Computed values

(001)-oriented Cu2Li2S4Ti surface (I-42m, tetragonal), 5.6 Å thick; HISS; conduction band minimum below the vacuum level 1.72 eV
(11-20)-oriented LiLuTe2 surface (R-3m, rhombohedral), 10.5 Å thick; DFT-PBEsol; conduction band minimum below the vacuum level 3.79 eV
Cd2ZnS3 (P63mc), (10-10) surface, 6.9 Å film; hybrid DFT (HSE06); conduction band minimum below the vacuum level 3.75 eV
SbSe2 (C2/m, monoclinic), two-dimensional crystal, N = 4 layers; DFT (LDA); conduction band minimum below the vacuum level 4.16 eV